## monoclinic (P21/c) ZrO2 with La on 12.5% of the cation sites, Ti on 6.25% of the cation sites and compensating vacancies on 3.12% of the O sites, stress-free, one quasi-random Zr26La4Ti2O62 cell
r2SCAN+rVV10 results
monoclinic angle: 98.2 degrees
volume per cation site: 35.94 Å³

## P21/c monoclinic phase of ZrO2 with Si dopants occupying 6.25% of cation sites, in-plane cell vectors of the polar phase's (001) plane scaled by +1% biaxial strain, own orientation of lowest energy, one special quasi-random Zr30Si2O64 cell
r2SCAN+rVV10 results
monoclinic angle: 100.1 degrees
volume per cation site: 34.91 Å³
mean in-plane stress (positive if tensile): -1.6 GPa